* monoclinic rubidium lanthanum fluoride (Rb3LaF7) (Cm): DFT (r2SCAN) mean Bader basin volume (Rb) 26.3 Å³, mean Bader basin volume (La) 18.9 Å³, mean Bader basin volume (F) 17.7 Å³
* monoclinic thallium lead zirconium telluride (Tl2PbZrTe4) (C2/c): r2SCAN+rVV10 mean Bader basin volume (Tl) 31.5 Å³, mean Bader basin volume (Pb) 27.0 Å³, mean Bader basin volume (Zr) 15.7 Å³, mean Bader basin volume (Te) 40.2 Å³
* orthorhombic palladium copper silicide (Pd5Cu2Si) (Pbam): DFT (r2SCAN) mean Bader basin volume (Pd) 15.5 Å³, mean Bader basin volume (Cu) 10.9 Å³, mean Bader basin volume (Si) 10.0 Å³
* orthorhombic Ca-Mg-Ir compound CaMg4Ir (Pmma): DFT (r2SCAN) mean Bader basin volume (Ca) 17.3 Å³, mean Bader basin volume (Mg) 15.4 Å³, mean Bader basin volume (Ir) 59.5 Å³
* monoclinic barium platinum arsenide (BaPt2As2) (P2_1/m): DFT (r2SCAN) mean Bader basin volume (Ba) 23.6 Å³, mean Bader basin volume (Pt) 22.3 Å³, mean Bader basin volume (As) 18.9 Å³
* orthorhombic Y-Ir-In compound Y6Ir2In (Immm): DFT (r2SCAN) mean Bader basin volume (Y) 20.8 Å³, mean Bader basin volume (Ir) 34.0 Å³, mean Bader basin volume (In) 44.3 Å³
* orthorhombic Tb-Ga compound Tb3Ga5 (Pnma): DFT (r2SCAN) mean Bader basin volume (Tb) 18.4 Å³, mean Bader basin volume (Ga) 22.7 Å³
* orthorhombic barium lanthanum copper oxide (Ba2LaCu4O8) (Cmmm): DFT (r2SCAN) mean Bader basin volume (Ba) 22.4 Å³, mean Bader basin volume (La) 17.0 Å³, mean Bader basin volume (Cu) 11.5 Å³, mean Bader basin volume (O) 12.7 Å³
* rhombohedral potassium thallium zirconium oxide (K3Tl3ZrO8) (R-3m): DFT (r2SCAN) mean Bader basin volume (K) 18.9 Å³, mean Bader basin volume (Tl) 16.6 Å³, mean Bader basin volume (Zr) 10.2 Å³, mean Bader basin volume (O) 15.5 Å³
* Ra2CuAmO6 (I4/mmm): r2SCAN+U mean Bader basin volume (Ra) 25.2 Å³, mean Bader basin volume (Cu) 9.7 Å³, mean Bader basin volume (Am) 13.3 Å³, mean Bader basin volume (O) 13.2 Å³
* monoclinic Co-Ga compound CoGa (C2/m): DFT (r2SCAN) mean Bader basin volume (Co) 12.0 Å³, mean Bader basin volume (Ga) 11.9 Å³
* tetragonal Fe2Sr3O5Cl2 (I4/mmm): r2SCAN+U mean Bader basin volume (Sr) 16.4 Å³, mean Bader basin volume (Fe) 8.0 Å³, mean Bader basin volume (O) 13.2 Å³, mean Bader basin volume (Cl) 27.7 Å³
* rhombohedral NaInTaP3O12 (R3c): DFT (r2SCAN) mean Bader basin volume (Na) 9.7 Å³, mean Bader basin volume (In) 10.6 Å³, mean Bader basin volume (Ta) 9.2 Å³, mean Bader basin volume (P) 2.8 Å³, mean Bader basin volume (O) 16.8 Å³
* monoclinic strontium bismuth arsenide (Sr3BiAs) (P2_1/c): r2SCAN+rVV10 mean Bader basin volume (Sr) 23.0 Å³, mean Bader basin volume (Bi) 61.4 Å³, mean Bader basin volume (As) 49.1 Å³
* orthorhombic strontium zirconium nitride (Sr7ZrN6) (Pbcn): DFT (r2SCAN) mean Bader basin volume (Sr) 19.8 Å³, mean Bader basin volume (Zr) 13.1 Å³, mean Bader basin volume (N) 22.2 Å³
* C5H9Br4FeN2 (P21): r2SCAN+rVV10 mean Bader basin volume (N) 11.3 Å³, mean Bader basin volume (H) 6.4 Å³, mean Bader basin volume (Fe) 12.3 Å³, mean Bader basin volume (C) 10.1 Å³, mean Bader basin volume (Br) 39.7 Å³
* LaHf2CuP4 (Cmcm): DFT (r2SCAN) mean Bader basin volume (La) 20.9 Å³, mean Bader basin volume (Hf) 13.3 Å³, mean Bader basin volume (Cu) 12.2 Å³, mean Bader basin volume (P) 24.3 Å³
* rhombohedral FrAtCl2 (R-3m): r2SCAN+rVV10 mean Bader basin volume (Fr) 41.2 Å³, mean Bader basin volume (At) 42.1 Å³, mean Bader basin volume (Cl) 31.5 Å³
* triclinic C22H22CoN8O6S2 (P-1): r2SCAN+rVV10 mean Bader basin volume (Co) 9.5 Å³, mean Bader basin volume (C) 11.0 Å³, mean Bader basin volume (O) 16.6 Å³, mean Bader basin volume (N) 14.1 Å³, mean Bader basin volume (H) 5.4 Å³, mean Bader basin volume (S) 5.0 Å³
* Y2TiIr3 (P63/mmc): DFT (r2SCAN) mean Bader basin volume (Y) 14.3 Å³, mean Bader basin volume (Ti) 10.3 Å³, mean Bader basin volume (Ir) 23.5 Å³
* rhombohedral TeSe2 (R-3m): r2SCAN+rVV10 mean Bader basin volume (Te) 22.1 Å³, mean Bader basin volume (Se) 34.6 Å³
* BaAg3S3 (P63/m): r2SCAN+rVV10 mean Bader basin volume (Ag) 23.1 Å³, mean Bader basin volume (Ba) 25.5 Å³, mean Bader basin volume (S) 25.1 Å³
* monoclinic AlAsS3 (C2/m): r2SCAN+rVV10 mean Bader basin volume (Al) 5.1 Å³, mean Bader basin volume (As) 22.5 Å³, mean Bader basin volume (S) 29.4 Å³
* triclinic C15H15BrN2O3 (P-1): r2SCAN+rVV10 mean Bader basin volume (C) 9.1 Å³, mean Bader basin volume (H) 6.1 Å³, mean Bader basin volume (O) 17.6 Å³, mean Bader basin volume (N) 10.8 Å³, mean Bader basin volume (Br) 35.4 Å³